PBEsol gives Mg2AgGaSe4 (space group I-42m, tetragonal) (shear strain of +3.38% between the [100] and [001] directions) a wavenumber of the lowest-lying optical phonon at the Brillouin zone centre (negative if imaginary) of 42.23 cm^-1.
r2SCAN gives BaAg2Si2 (space group I4/mmm, tetragonal) ((110) biaxial strain, ε = -2%) a wavenumber of the lowest-lying optical phonon at the Brillouin zone centre (negative if imaginary) of 64.10 cm^-1.
PBEsol gives Ta5Rh (space group P4/mmm, tetragonal) a wavenumber of the lowest-lying optical phonon at the Brillouin zone centre (negative if imaginary) of 73.38 cm^-1, a phonon-limited in-plane resistivity ρab at 300 K of 15.15 μΩ-cm, a c-axis resistivity due to electron-phonon scattering at 300 K of 34.12 μΩ-cm, an EPC constant λ of 0.577 and an electronic mean free path ℓ at 300 K of 5.546 nm.
PBEsol gives MgCd3S3Te (space group Pmn2_1, orthorhombic) a wavenumber of the lowest-lying optical phonon at the Brillouin zone centre (negative if imaginary) of 34.50 cm^-1, an ε∞ (isotropic average) of 6.176 and a direction-averaged n(0) of 2.485.